We ran DFT-PBEsol on Mo8Ru (I4/mmm, no. 139) and found that its elastic constant C33 is 469.1 GPa, its elastic constant C44 is 106.6 GPa, its Poisson's ratio from the Hill-averaged bulk and shear moduli is 0.318, its longitudinal acoustic velocity (polycrystalline average) is 6.439 km s⁻¹, its polycrystalline shear wave velocity is 3.325 km s⁻¹ and its Debye temperature from elastic constants is 447.8 K.

We ran r²SCAN+D3(BJ) on the (001) face of NbSn (Cmcm, no. 63) (4.4 Å film) and found that its specific surface energy is 1.92 J/m^2.

We ran DFT (r2SCAN) on a neutral oxygen self-interstitial in ordered Cd0.5Zn0.5In2O4 (C2/m, no. 12) (28-atom cell) and found that its largest displacement of a host atom is 0.713 Å.

When the (001) face of KFeCl4 (potassium tetrachloroferrate(III)) (P21/c, no. 14) (9.7 Å film) is calculated with DFT (LDA), the IP is 7.23 eV.